Computed values

With PBEsol, we obtain for CoAgCu in Imm2, No. 44 a formation enthalpy of 0.36 eV/atom. With PBEsol, we obtain for Co3Pd in C2/m (spins ferromagnetic) a formation enthalpy of 0.08 eV/atom. With LDA, we obtain for Pb2HfTiO6 in P4mm, No. 99 (remark: doubtful: it includes the strain energy of another functional's geometry) a formation enthalpy of -2.77 eV/atom. With LDA, we obtain for NbSi3C2Ge2 in P3m1, No. 156 a formation enthalpy of 0.17 eV/atom. Calculations on TaNbC2 in C2/m, No. 12 with MACE-MPA-0 (machine-learned potential) yield a formation enthalpy of -0.60 eV/atom. Calculations on CoFeNi6 in Fm-3m, No. 225 with PBEsol yield a formation enthalpy of -0.03 eV/atom. Calculations on BiNbTe4 in P-6m2, No. 187 with PET-OMat-S (machine-learned potential) (remark: doubtful: it includes the strain energy of another functional's geometry) yield a formation enthalpy of -0.12 eV/atom. With LDA, we obtain for HgCd4S4Se in I-4m2, No. 119 a formation enthalpy of -0.56 eV/atom. Calculations on W3MoSi8 in C2/m, No. 12 with PET-OMat-S (machine-learned potential) yield a formation enthalpy of -0.37 eV/atom. Calculations on CaInAs in P6_3/mmc, No. 194 with PBE (remark: doubtful: it includes the strain energy of another functional's geometry) yield a formation enthalpy of -0.44 eV/atom. With r2SCAN, we obtain for KScNb2O6 in P4/mmm, No. 123 a formation enthalpy of -2.69 eV/atom. With AM05, we obtain for InAuO in Cmme (remark: doubtful: it relaxed to a cell whose proportions differ from the given one's by over 8%) a formation enthalpy of -0.23 eV/atom. With PBEsol, we obtain for RuCo3Si4 in R3, No. 146 a formation enthalpy of -0.69 eV/atom. Calculations on Pb2SnTiSe6 in Pmm2, No. 25 with r2SCAN+rVV10 (remark: doubtful: it includes the strain energy of another functional's geometry) yield a formation enthalpy of -0.59 eV/atom. With PBEsol, we obtain for Hf3TaSe7Te in P3m1, No. 156 (remark: doubtful: it includes the strain energy of another functional's geometry) a formation enthalpy of -1.08 eV/atom. Calculations on β-NbRu with PBEsol yield a formation enthalpy of -0.15 eV/atom.